Simulation summary

We ran r2SCAN on PbSb2O6 in P-31m and found that its electron effective mass is 0.41 electron masses.